DFT results

With DD-r2SCAN, we obtain for an iridium interstitial (Ir_i) in m-HfO2 (overall spin moment 1 μB when the defect charge is 0, 0 μB when it is -1, metastable arrangement when it is 0) (remark: one charge is never the lowest (negative U)) a transition level above valence band (0/-1) of 3.93 eV and a transition level below conduction band (0/-1) of 2.65 eV.